{"compound": "Ir₂ZnSe₄", "space_group": "#227", "method": "DFT (PBEsol)", "energy of formation [eV/atom]": -0.36}
{"compound": "PbScIO₆", "space_group": "#149", "method": "r2SCAN meta-GGA", "energy of formation [eV/atom]": -1.59}